Calculated properties

Within PBE0-D3(BJ) on r2SCAN+rVV10 geometries, the reaction Al-O + NH3 → Al-NH2 + H-O of one molecule with one Al-O bond in amorphous LaAlO3 network (at one 1.78 Å bond picked for a low transition state and for a low product, with the attacked Al bonded to 4 O, and the leaving O to 3 Al and 1 La at angles of 91°, 92° and 175° to the bond) (remark: the same calculation in r2SCAN+rVV10 missed its lab check on reaction energies; a learned potential made the glass; other bonds change too; the search is unsure in glasses with a metal) is found to have a reaction energy relative to the gas-phase molecule and the pristine glass (negative = exothermic) of -0.27 eV.
As on Mg's site in MgO in Fm-3m (neutral, 1 unpaired electron, 1e20 defects/cm³) was studied in PBEsol (partly with r2SCAN force constants) + T-matrix and Boltzmann transport (remark: the same calculation in r2SCAN missed its lab check; leaves out scattering by the defect's spin or reorientation), where its lattice thermal conductivity at room temperature with a boundary scattering length of 20 nm equals 15.8 W/mK, its lattice thermal conductivity at room temperature with a boundary scattering length of 100 nm equals 23.0 W/mK and its lattice thermal conductivity at room temperature with a boundary scattering length of 1000 nm equals 29.2 W/mK.
the gas-phase conversion of SiBr3Cl to SiBr2Cl2 via protonolysis by HCl with release of HBr was studied in ωB97X-D3(BJ), where its singlet TS entropy relative to isolated reactants (T = 298 K, p = 1 bar) equals -142.5 J/(mol K) and its ZPE(TS) − ΣZPE(isolated reactants) for the singlet path equals -1.2 kJ mol⁻¹.
Within HSE, O-vacancy defect near the interface of an amorphous Y2O3 film on amorphous SiO2 (4-coordinated site (all Y) in amorphous Y2O3, 2.7 Å away from interface 1) (remark: one site in one model; a metastable level; a nearby site is lower; a lower state of another sort isn't counted; this method missed its lab check) is found to have an energy of the vertical +1 → 0 charge transition level measured from the valence band edge of amorphous Y2O3 of 4.49 eV, an energy gained by relaxing the defect in charge state 0 from the geometry of charge state +1 of 0.92 eV, an energy of the vertical 0 → +1 charge transition level measured from the valence band edge of amorphous Y2O3 of 2.62 eV, an energy gained by relaxing the defect in charge state +1 from the geometry of charge state 0 of 0.95 eV and a total mass-weighted displacement, +1/0 of 3.7 amu^½ Å.
Within LAK on r2SCAN geometries, bulk AlSb (F-43m) in which 1.56% of the aluminum sites are occupied by zinc (impurity density 2.7×10²⁰ cm⁻³) (ordered neutral dopants, r2SCAN+rVV10 lattice parameters of the pristine host, spin-orbit coupling neglected) (remark: not checked against measurements) is found to have an impurity scattering potential for holes (rms matrix element times cell volume) at q = 0.44 Å⁻¹ and 0.16 eV from the valence band edge of 58 eV Å³.
the F-43m phase of AlSb with Te-for-Sb substitution at 6.25% of the Sb positions (doping level 1.1×10²¹ cm⁻³) (r2SCAN+rVV10 cell dimensions of the dopant-free crystal, periodic dopants in the neutral charge state, local point group -43m) was studied in r²SCAN (remark: not checked against measurements), where its mean Te nearest-neighbour bond length equals 2.751 Å, its off-site displacement of the tellurium atom equals 0.00 Å and its average bond length of the replaced host atom before doping equals 2.667 Å.
Within DD-r2SCAN, interstitial N in α-Al2O3 in R-3c (net spin 0 μB at charge +3 and 1 μB at charge +2) (remark: the same atoms are lower as another defect; such values missed their lab check) is found to have a Franck–Condon shift dFC in charge state +3, from the geometry of charge state +2 of 2.65 eV, a Huang–Rhys factor for lattice relaxation after the charge-state change +2 → +3, evaluated in charge state +3 of 33, a ħΩ (charge +3, +3/+2 configuration coordinate) of 78 meV, a Franck–Condon shift dFC in charge state +2, from the geometry of charge state +3 of 6.30 eV, a Huang–Rhys factor for lattice relaxation after the charge-state change +3 → +2, evaluated in charge state +2 of 130 and a ħΩ (charge +2, +3/+2 configuration coordinate) of 48 meV.
Within HSE06 on r2SCAN geometries, an O atom (bonded to 1 In, 2 Ga and 1 Zn; to 1 In, 1 Ga and 1 Zn without the defect; 3.24 Å from the defect) at interstitial H (charge -1; as a hydroxyl; nearest metals Ga at 2.5 Å, Zn at 2.5 Å, Zn at 2.6 Å, Ga at 2.7 Å and In at 2.9 Å) in amorphous indium gallium zinc oxide with an atomic ratio of In:Ga:Zn = 1:3:2 (remark: such values missed their lab check; a learned potential made the glass; metals trap two of the electrons, and in HSE06 such forms are almost never as stable as charge +1; includes a lasting rearrangement of the glass; the sign means little, as η is near 1) is found to have a ¹⁷O quadrupole coupling constant (C_Q) of -1.87 MHz.